- hydrolytic cleavage of the germanium–silicon bond of the SiGe model compound Ge(SiH3)(OH)2-SiH3 by H2O in an aqueous medium, alt. to lowest path found, direct mechanism with no adduct intermediate, pure H₂O, 4 additional explicit H₂O: ωB97M-V/C-PCM//B3LYP-D4 (remark: this method missed its lab check; ωB97M-V's barriers for Ge and SiGe are far above those from measured etch rates) Gibbs energy barrier at 25 °C (largest rise from the reactants or any minimum reached first) 162.9 kJ/mol
- F⁻ attack on Si(SiH3)3–H (molecular model of silicon) in water with rupture of the Si–H bond, 1 extra explicit H2O, 1 M etchant, associative mechanism: r²SCAN-D4/SMD//B3LYP-D4 (remark: this method missed its lab check; with so few waters the barrier may be far off) Gibbs energy barrier at 25 °C (largest rise from the reactants or any minimum reached first) 67.2 kJ/mol, log10 of the Eyring rate per bond in s⁻¹ (25 °C, 1 mol/L of etchant) 1.0
- the aqueous oxidation of the Ge-Ge bond of Ge(OH)F2-GeH3 (a cluster model of germanium) by HO2⁻, 3 further explicit waters, etchant at 1 mol/L, multistep oxidation: r²SCAN-D4/SMD//B3LYP-D4 (remark: this method missed its lab check; B3LYP-D4 and ωB97M-V disagree, so the saddle may be misplaced; ωB97M-V's barriers for Ge and SiGe are far above those from measured etch rates) Gibbs energy barrier at 25 °C (largest rise from the reactants or any minimum reached first, even off the path) 71.6 kJ/mol, log10 of the Eyring rate per bond in s⁻¹ (25 °C, 1 mol/L of etchant) 0.3
- the aqueous oxidation of the Si-P bond of Si(OH)3-PH2 (a cluster model of phosphorus-doped silicon) by HO2⁻, 3 further explicit waters, etchant at 1 mol/L, multistep oxidation: ωB97M-V/C-PCM//B3LYP-D4 (remark: this method missed its lab check) Gibbs energy barrier at 25 °C (largest rise from the reactants or any minimum reached first) 56.2 kJ/mol, log10 of the Eyring rate per bond in s⁻¹ (25 °C, 1 mol/L of etchant) 3.0
- oxidation of the Ge–Ge bond in the Ge model cluster Ge(GeH3)(OH)F-GeH3 by aqueous H2O2, microsolvated by 3 additional H2O, c(etchant) = 1 mol/L, oxidation in multiple steps: ωB97M-V/SMD//B3LYP-D4 (remark: this method missed its lab check; ωB97M-V's barriers for Ge and SiGe are far above those from measured etch rates) Gibbs energy barrier at 25 °C (largest rise from the reactants or any minimum reached first) 119.1 kJ/mol, log10 of the Eyring rate per bond in s⁻¹ (25 °C, 1 mol/L of etchant) -8.1, log10 of the second-order Eyring rate constant per bond in L mol⁻¹ s⁻¹ (25 °C, dilute limit) -8.1
- attack of HF in water that breaks the Si-Si bond of Si(OH)3-Si(SiH3)2GeH3 (a model cluster for SiGe), explicit solvation by 3 further H2O, 1 mol dm⁻³ etchant, by an associative mechanism: r²SCAN-D4/SMD//B3LYP-D4 (remark: this method missed its lab check) Gibbs energy barrier at 25 °C (largest rise from the reactants or any minimum reached first) 45.5 kJ/mol, log10 of the Eyring rate per bond in s⁻¹ (25 °C, 1 mol/L of etchant) 4.8
- the aqueous cleavage of the Mo-O bond of MoO2(OH)-OMoO2OH (a cluster model of MoO3) by OH⁻, 2 further explicit waters, etchant at 1 mol/L, hydrolysis: r²SCAN-D4/SMD//B3LYP-D4 (remark: this method missed its lab check; the metal has fewer neighbors than in many solids, so may react far more easily than its film; the metal may hold too few waters; ωB97M-V's barriers on metals are below measured ones; forms with a further bridge, which can be much lower, were left out) Gibbs energy barrier at 25 °C (largest rise from the reactants or any minimum reached first) 34.7 kJ/mol, log10 of the Eyring rate per bond in s⁻¹ (25 °C, 1 mol/L of etchant) 6.7
- aqueous oxidation of the Si-H bond of Si-H on the dimer of a nine-atom cage cut from Si(100) and capped with H (a cluster model of silicon) by H2O2 with NH3, 3 extra explicit H2O, preassociated etchant at 1 mol/L, multistep oxidation: ωB97M-V/C-PCM//B3LYP-D4 (remark: this method missed its lab check; probably too high, as this functional overestimates saddles with a long O-O bond) Gibbs energy barrier at 25 °C (largest rise from the reactants or any minimum reached first) 122.8 kJ/mol, log10 of the Eyring rate per bond in s⁻¹ (25 °C, 1 mol/L of preassociated etchant) -8.7
- the aqueous oxidation of the Si-Si bond of Si(SiH3)2F-SiH3 (a cluster model of silicon) by H2SO5, 3 further explicit waters, etchant at 1 mol/L, its parts already together, multistep oxidation: r²SCAN-D4/SMD//B3LYP-D4 (remark: this method missed its lab check) Gibbs energy barrier at 25 °C (largest rise from the reactants or any minimum reached first) 85.0 kJ/mol, log10 of the Eyring rate per bond in s⁻¹ (25 °C, 1 mol/L of preassociated etchant) -2.1
- cleavage of the In–O bond by HF in water for the InCl2(H2O)-OIn(OH)2(H2O) cluster model of In2O3, 1 M etchant, 3 more waters treated explicitly, bond from the metal to the incoming group forms first: ωB97M-V/SMD//B3LYP-D4 (remark: this method missed its lab check; the metal has fewer neighbors than in many solids, so may react far more easily than its film; the metal may hold too few waters; ωB97M-V's barriers on metals are below measured ones; forms with a further bridge, which can be much lower, were left out) Gibbs energy barrier at 25 °C (largest rise from the reactants or any minimum reached first) 36.7 kJ/mol, log10 of the Eyring rate per bond in s⁻¹ (25 °C, 1 mol/L of etchant) 6.4
- breaking of the Si-O bond in a cluster model of SiO2, Si(OH)F2-OSiH3, on reaction with OH⁻ in the aqueous phase, 1 extra explicit H2O, 1 M etchant, associative mechanism: ωB97M-V/C-PCM//B3LYP-D4 (remark: this method missed its lab check; with so few waters the barrier may be far off) Gibbs energy barrier at 25 °C (largest rise from the reactants or any minimum reached first) 58.4 kJ/mol, log10 of the Eyring rate per bond in s⁻¹ (25 °C, 1 mol/L of etchant) 2.6
- aqueous oxidation of the Si-Si bond of SiH(NH2)2-SiH3 (a cluster model of silicon-rich nitride) by H2O2, alternative path (not the lowest found) via multi-step oxidation, 3 extra explicit waters, 1 M etchant: LC-ωPBE-D3(BJ)/SMD//B3LYP-D4 (remark: this method missed its lab check) Gibbs energy barrier at 25 °C (largest rise from the reactants or any minimum reached first) 65.0 kJ/mol
- breaking of the In-P bond in a cluster model of InP, In(OH)2(H2O)-PH2, on reaction with OH⁻ in the aqueous phase, hydrolytic alternative pathway (not the lowest found), 2 added explicit waters, etchant concentration 1 M: r²SCAN-D4/SMD//B3LYP-D4 (remark: this method missed its lab check; the vibrations don't confirm a saddle; the metal has fewer neighbors than in many solids, so may react far more easily than its film; the metal may hold too few waters; ωB97M-V's barriers on metals are below measured ones) Gibbs energy barrier at 25 °C (largest rise from the reactants or any minimum reached first) 111.7 kJ/mol
- aqueous cleavage of the B-O bond of BF2-OSi(OH)3 (a cluster model of borosilicate glass) by HO2⁻ (keeping its O-O bond), explicit solvation by 3 further H2O, 1 mol dm⁻³ etchant, by an associative mechanism: PBE0-D3(BJ)/SMD//B3LYP-D4 (remark: this method missed its lab check; rough, as its top isn't a saddle) Gibbs energy barrier at 25 °C (largest rise from the reactants or any minimum reached first) 107.2 kJ/mol, log10 of the Eyring rate per bond in s⁻¹ (25 °C, 1 mol/L of etchant) -6.0
- cleavage of the Si–H bond in Si(SiH3)3-H (Si cluster model) by aqueous OH⁻, explicit solvation by 6 further H2O, 1 mol dm⁻³ etchant, by an associative mechanism: ωB97M-V/C-PCM//B3LYP-D4 (remark: this method missed its lab check) Gibbs energy barrier at 25 °C (largest rise from the reactants or any minimum reached first) 78.2 kJ/mol, log10 of the Eyring rate per bond in s⁻¹ (25 °C, 1 mol/L of etchant) -0.9
- wet-etch step in which aqueous HF2⁻ breaks the Ge-H bond of SiGe (modeled as the cluster Ge(GeH3)(SiH3)2-H), direct mechanism with no adduct intermediate, 3 additional explicit waters, etchant concentration 1 mol/L: ωB97M-V/C-PCM//B3LYP-D4 (remark: this method missed its lab check; ωB97M-V's barriers for Ge and SiGe are far above those from measured etch rates) Gibbs energy barrier at 25 °C (largest rise from the reactants or any minimum reached first) 142.3 kJ/mol, log10 of the Eyring rate per bond in s⁻¹ (25 °C, 1 mol/L of etchant) -12.1
- the aqueous oxidation of the Si-Si bond of Si(NH2)3-SiH3 (a cluster model of silicon-rich nitride) by H2O2, 3 further explicit waters, etchant at 1 mol/L, multistep oxidation: ωB97M-V/SMD//B3LYP-D4 (remark: this method missed its lab check) Gibbs energy barrier at 25 °C (largest rise from the reactants or any minimum reached first) 48.1 kJ/mol, log10 of the Eyring rate per bond in s⁻¹ (25 °C, 1 mol/L of etchant) 4.4, log10 of the second-order Eyring rate constant per bond in L mol⁻¹ s⁻¹ (25 °C, dilute limit) 4.4
- Ge-H bond breaking of Ge(SiH3)3-H, modeling SiGe, by water with the help of H3PO4 in aqueous medium, direct mechanism with no adduct intermediate, 3 additional explicit waters, etchant concentration 1 mol/L: PBE0-D3(BJ)/SMD//B3LYP-D4 (remark: this method missed its lab check; ωB97M-V's barriers for Ge and SiGe are far above those from measured etch rates) Gibbs energy barrier at 25 °C (largest rise from the reactants or any minimum reached first) 147.5 kJ/mol, log10 of the Eyring rate per bond in s⁻¹ (25 °C, 1 mol/L of etchant) -13.1
- the aqueous oxidation of the Si-Si bond of SiH2F-SiH3 (a cluster model of silicon) by H2O2 with NH3, 3 further explicit waters, etchant at 1 mol/L, its parts already together, multistep oxidation: r²SCAN-D4/SMD//B3LYP-D4 (remark: this method missed its lab check) Gibbs energy barrier at 25 °C (largest rise from the reactants or any minimum reached first) 19.0 kJ/mol, log10 of the Eyring rate per bond in s⁻¹ (25 °C, 1 mol/L of preassociated etchant) 9.5
- cleavage of the Ta–O bond by H3PO4 in water for the TaO(OH)2-OTaO(OH)2 cluster model of Ta2O5, 1 further explicit water, etchant at 1 mol/L, an alternative to the lowest path found, a path on which the metal first binds the new group: ωB97M-V/SMD//B3LYP-D4 (remark: this method missed its lab check; the metal has fewer neighbors than in many solids, so may react far more easily than its film; the metal may hold too few waters; ωB97M-V's barriers on metals are below measured ones; forms with a further bridge, which can be much lower, were left out) Gibbs energy barrier at 25 °C (largest rise from the reactants or any minimum reached first) 68.3 kJ/mol
- water-induced Si–Si bond scission in the SiH(SiH3)2-SiH3 cluster model of silicon in aqueous solution, +2 explicit H2O, pure H2O, direct, no adduct: ωB97M-V/SMD//B3LYP-D4 (remark: this method missed its lab check) Gibbs energy barrier at 25 °C (largest rise from the reactants or any minimum reached first) 151.9 kJ/mol, log10 of the Eyring rate per bond in s⁻¹ (25 °C, in pure water) -13.8
- aqueous cleavage of the Si-As bond of SiH2(OH)-AsH2 (a cluster model of arsenic-doped silicon) by OH⁻ with N(CH3)4⁺, 3 more waters included explicitly, 1 mol dm⁻³ etchant with its components already associated, proceeds associatively: PBE0-D3(BJ)/SMD//B3LYP-D4 (remark: this method missed its lab check) Gibbs energy barrier at 25 °C (largest rise from the reactants or any minimum reached first) 60.3 kJ/mol, log10 of the Eyring rate per bond in s⁻¹ (25 °C, 1 mol/L of preassociated etchant) 2.2
- aqueous cleavage of the Si-O bond of Si(OH)3-OH by water (helped by NH4⁺), explicit solvation by 3 further H2O, 1 mol dm⁻³ etchant, by an associative mechanism: DLPNO-CCSD(T)/CBS//B3LYP-D4 plus ωB97M-V/SMD solvation (remark: this method missed its lab check) Gibbs energy barrier at 25 °C (largest rise from the reactants or any minimum reached first) 99.3 kJ/mol, log10 of the Eyring rate per bond in s⁻¹ (25 °C, 1 mol/L of etchant) -4.6
- Si(OH)3-GeH3 + OH⁻ + N(CH3)4⁺ reaction (aqueous, Si-Ge cleavage, SiGe cluster model), 3 more waters included explicitly, 1 mol dm⁻³ etchant with its components already associated, proceeds associatively: ωB97M-V/SMD//B3LYP-D4 (remark: this method missed its lab check; ωB97M-V's barriers for Ge and SiGe are far above those from measured etch rates) Gibbs energy barrier at 25 °C (largest rise from the reactants or any minimum reached first) 56.0 kJ/mol, log10 of the Eyring rate per bond in s⁻¹ (25 °C, 1 mol/L of preassociated etchant) 3.0
- oxidation of the Ge–Ge bond in the Ge model cluster Ge(OH)2F-GeH3 by aqueous H2O2, microsolvated by 3 additional H2O, c(etchant) = 1 mol/L, oxidation in multiple steps: ωB97M-V/C-PCM//B3LYP-D4 (remark: this method missed its lab check; ωB97M-V's barriers for Ge and SiGe are far above those from measured etch rates) Gibbs energy barrier at 25 °C (largest rise from the reactants or any minimum reached first) 105.1 kJ/mol, log10 of the Eyring rate per bond in s⁻¹ (25 °C, 1 mol/L of etchant) -5.6
- cleavage of the Si–O bond by H3PO4 in water for the Si(OSiH3)2(OCH3)-OSiH3 cluster model of SiO2, with 3 extra explicit solvent waters and 1 molar etchant, a second alternative (associative) to the lowest-lying pathway found: ωB97M-V/C-PCM//B3LYP-D4 (remark: this method missed its lab check) Gibbs energy barrier at 25 °C (largest rise from the reactants or any minimum reached first) 80.7 kJ/mol
- reaction in which HO2⁻ in water oxidizes the silicon–silicon bond of the Si model cluster Si(SiH3)(OH)2-SiH3, microsolvated by 4 additional H2O, c(etchant) = 1 mol/L, oxidation in multiple steps: ωB97M-V/C-PCM//B3LYP-D4 (remark: this method missed its lab check) Gibbs energy barrier at 25 °C (largest rise from the reactants or any minimum reached first) 28.6 kJ/mol, log10 of the Eyring rate per bond in s⁻¹ (25 °C, 1 mol/L of etchant) 7.8
- the aqueous cleavage of the Si-Ge bond of Si(SiH3)2(OH)-GeH3 (a cluster model of SiGe) by F⁻, 3 further explicit waters, etchant at 1 mol/L, associative path: LC-ωPBE-D3(BJ)/SMD//B3LYP-D4 (remark: this method missed its lab check; a lower path may exist; ωB97M-V's barriers for Ge and SiGe are far above those from measured etch rates) Gibbs energy barrier at 25 °C (largest rise from the reactants or any minimum reached first) 65.8 kJ/mol, log10 of the Eyring rate per bond in s⁻¹ (25 °C, 1 mol/L of etchant) 1.3
- In–O bond scission in In(OH)2(H2O)-OIn(OH)2(H2O), a molecular model of In2O3, via acidic hydrolysis with H3O⁺ in water, with 3 extra water molecules treated explicitly, 1 mol L⁻¹ etchant, via hydrolysis: LC-ωPBE-D3(BJ)/SMD//B3LYP-D4 (remark: this method missed its lab check; the metal has fewer neighbors than in many solids, so may react far more easily than its film; the metal may hold too few waters; ωB97M-V's barriers on metals are below measured ones; forms with a further bridge, which can be much lower, were left out) Gibbs energy barrier at 25 °C (largest rise from the reactants or any minimum reached first) 44.5 kJ/mol, log10 of the Eyring rate per bond in s⁻¹ (25 °C, 1 mol/L of etchant) 5.0
- cleavage of the Ge–O bond by HF in water for the Ge(OH)3-OGe(OH)3 cluster model of GeO2, explicit solvation by 2 further H2O, 1 mol dm⁻³ etchant, by an associative mechanism: r²SCAN-D4/SMD//B3LYP-D4 (remark: this method missed its lab check) Gibbs energy barrier at 25 °C (largest rise from the reactants or any minimum reached first) 27.9 kJ/mol, log10 of the Eyring rate per bond in s⁻¹ (25 °C, 1 mol/L of etchant) 7.9
- wet-etch reaction in which aqueous OH⁻ breaks the Ge-Ge bond of germanium modeled as a GeH2(GeH3)-GeH3 cluster, no further explicit waters, etchant at 1 mol/L, an alternative to the lowest path found, direct path with no adduct: ωB97M-V/SMD//B3LYP-D4 (remark: this method missed its lab check; with so few waters the barrier may be far off; ωB97M-V's barriers for Ge and SiGe are far above those from measured etch rates) Gibbs energy barrier at 25 °C (largest rise from the reactants or any minimum reached first) 75.6 kJ/mol
- the aqueous cleavage of the Hf-O bond of Hf(OH)F2-OHf(OH)3 (a cluster model of HfO2) by HF2⁻, 3 further explicit waters, etchant at 1 mol/L, a path on which the metal first binds the new group: LC-ωPBE-D3(BJ)/SMD//B3LYP-D4 (remark: this method missed its lab check; the metal has fewer neighbors than in many solids, so may react far more easily than its film; the metal may hold too few waters; ωB97M-V's barriers on metals are below measured ones; forms with a further bridge, which can be much lower, were left out) Gibbs energy barrier at 25 °C (largest rise from the reactants or any minimum reached first) 61.8 kJ/mol, log10 of the Eyring rate per bond in s⁻¹ (25 °C, 1 mol/L of etchant) 2.0